Computed values

When Cd1 K2 Te4 Th1 (space group P2/m) is calculated with DFT-r2SCAN, the ΔH_f is -1.20 eV/atom. We ran DFT-HSE06 on Ba1 In1 Pt4 (space group F4̄3m) and found that its ΔH_f is -0.64 eV/atom. We ran DFT-PBEsol on Ag1 Li1 Se3 Si1 Te1 Zn1 (space group P1) and found that its ΔH_f is -0.49 eV/atom. We ran r2SCAN+D3(BJ)-ATM on rhombohedral double perovskite Ba₂BiTaO₆ and found that its ΔH_f is -2.81 eV/atom. When Ag1 Al1 F6 Tl2 (space group Fm3̄m) is calculated with MS2 (remark: doubtful: it includes the strain energy of another functional's geometry), the ΔH_f is -2.20 eV/atom. When Pt2PdGa (space group P4/mmm) is calculated with TM, the ΔH_f is -0.42 eV/atom. When Na2 S2 Sc1 Se2 Y1 (space group P2/m) is calculated with DFT-HSE06, the ΔH_f is -1.93 eV/atom. We ran DFT-PBEsol on Al1 La1 Zn1 (space group Imm2) and found that its ΔH_f is -0.42 eV/atom. When Ge1 Pd1 Te1 (space group F4̄3m) is calculated with DFT-r2SCAN, the ΔH_f is -0.16 eV/atom. When CuLuS2 (space group R-3m) is calculated with PET-OMat-S (machine-learned potential), the ΔH_f is -1.22 eV/atom. When ferroelectric lithium niobate (space group R3c) is calculated with DFT-PBEsol, the ΔH_f is -2.63 eV/atom. In experiments on it, the formation enthalpy is -1338 kJ/mol. When Al6 Sn1 Zr1 (space group Amm2) is calculated with DFT-PBEsol, the ΔH_f is -0.12 eV/atom. When Si2 Ta1 W2 Zr1 (space group Fmm2) is calculated with r2SCAN+SOC, the ΔH_f is -0.37 eV/atom. We ran r2SCAN+rVV10 on HfNbV2N4 (space group P3m1) and found that its ΔH_f is -1.38 eV/atom. We ran DFT (LDA) on Cd1 Mg1 S4 Zn2 (space group I4̄2m) (remark: doubtful: it includes the strain energy of another functional's geometry) and found that its ΔH_f is -0.97 eV/atom. We ran DFT-HSE06 on Au1 Ta1 (space group P4/mmm) ((3+3) SL) (remark: doubtful: it includes the strain energy of another functional's geometry) and found that its ΔH_f is -0.10 eV/atom. When MoAl2 (space group Cmcm) is calculated with DFT-HSE06 (remark: doubtful: it includes the strain energy of another functional's geometry), the ΔH_f is -0.35 eV/atom. When H1 N1 Pb2 (space group P3̄m1) is calculated with RPA@r2SCAN, the ΔH_f is 0.62 eV/atom. When Ti6AlSi (space group P-6m2) is calculated with DFT-HSE06, the ΔH_f is -0.39 eV/atom. When Ba1 Cu2 P2 (space group I4/mmm) is calculated with PET-OMAD-S (machine-learned potential), the ΔH_f is -0.57 eV/atom. When CsCdTlCl6 (space group P312) is calculated with DFT-PBEsol, the ΔH_f is -1.21 eV/atom. We ran PET-MAD-S 1.6 (machine-learned potential) on Ge1 Hf1 Pt1 (space group Pnma) and found that its ΔH_f is -0.95 eV/atom. We ran AM05 on Co1 Ge1 Hf1 (space group P4/nmm) (remark: doubtful: it includes the strain energy of another functional's geometry) and found that its ΔH_f is -0.71 eV/atom. When Mg1 O4 Pb3 (space group P4̄3m) is calculated with PBEsol+D3, the ΔH_f is -1.34 eV/atom. When ordered K₁.₅Na₀.₅Te (space group P4̄m2) is calculated with DFT-HSE06, the ΔH_f is -1.09 eV/atom. When Ba4 In1 P4 Tl3 (space group Cm) is calculated with DFT-r2SCAN, the ΔH_f is -0.83 eV/atom. We ran TM on CeTaSbO (space group P4/nmm) and found that its ΔH_f is -1.73 eV/atom. We ran r2SCAN+D3(BJ) on Au1 C1 N1 O1 (space group Cmcm) and found that its ΔH_f is 0.39 eV/atom. We ran r2SCAN+D3(BJ)-ATM on Al2 Ba1 Pt1 Zn1 (space group I4mm) and found that its ΔH_f is -0.61 eV/atom. When Cs2CaI3Cl (space group Immm) is calculated with DFT-r2SCAN, the ΔH_f is -2.12 eV/atom. We ran DFT-r2SCAN on Hg2 Mg1 Te4 Zn1 (space group P4̄m2) and found that its ΔH_f is -0.49 eV/atom. We ran PET-MAD-S 1.6 (machine-learned potential) on Al1 Hg4 In1 Si2 Sr2 (space group C2) and found that its ΔH_f is -0.27 eV/atom.